Crystal	System	Method	Remark	Electric quadrupole interaction constant C_Q(⁶⁷Zn) [MHz]
non-crystalline InGaZnO4	Zn atom (bonded to 3 O and 1 H; to 4 O without the defect; 1.74 Å from the defect) at interstitial H (charge -1; as H on metal; nearest metals Ga at 1.7 Å, Zn at 1.7 Å, Ga at 3.0 Å, In at 3.3 Å and Ga at 3.4 Å)	HSE06 on r²SCAN geometries	such values missed their lab check; a learned potential made the glass; the structure isn't a minimum in HSE06; usually not the lowest form at this charge	-19.5